First-principles data

1. BaCF (C2/m): N12 (remark: without LO-TO splitting) maximum zone-center phonon frequency (no LO-TO splitting) 1930 cm⁻¹
2. Cs2ScI5 (P4/mmm): PET-OMAD-S (machine-learned potential) (remark: without LO-TO splitting) maximum zone-center phonon frequency (no LO-TO splitting) 203 cm⁻¹
3. RuNi3Cu2 (P3m1): PET-OMat-S (machine-learned potential) (remark: without LO-TO splitting) maximum zone-center phonon frequency (no LO-TO splitting) 283 cm⁻¹
4. V2Fe (P-3m1): SevenNet-l3i5 (machine-learned potential) (remark: without LO-TO splitting) maximum zone-center phonon frequency (no LO-TO splitting) 288 cm⁻¹
5. SrMg2P2 (I4/mmm): PBEsol (remark: without LO-TO splitting) maximum zone-center phonon frequency (no LO-TO splitting) 350 cm⁻¹
6. CrMo2C2 (R-3m): PBEsol (remark: without LO-TO splitting) maximum zone-center phonon frequency (no LO-TO splitting) 671 cm⁻¹
7. MoPb3S6Se2 (C2/m): PET-MAD-S 1.6 (machine-learned potential) (remark: without LO-TO splitting) maximum zone-center phonon frequency (no LO-TO splitting) 334 cm⁻¹
8. Mn2CoZn (F-43m): PBEsol (remark: not the ground state; without LO-TO splitting) maximum zone-center phonon frequency (no LO-TO splitting) 272 cm⁻¹
9. CuOI (Pna21): HSE06+D3(BJ) (remark: without LO-TO splitting) maximum zone-center phonon frequency (no LO-TO splitting) 710 cm⁻¹
10. BaPb2Te3 (P-3m1): PBEsol (remark: without LO-TO splitting) maximum zone-center phonon frequency (no LO-TO splitting) 120 cm⁻¹
11. CaTiSeO6 (P312): PBEsol (remark: without LO-TO splitting) maximum zone-center phonon frequency (no LO-TO splitting) 679 cm⁻¹
12. TaPd6Bi (P4/mmm): SevenNet-0 (machine-learned potential) (remark: without LO-TO splitting) maximum zone-center phonon frequency (no LO-TO splitting) 176 cm⁻¹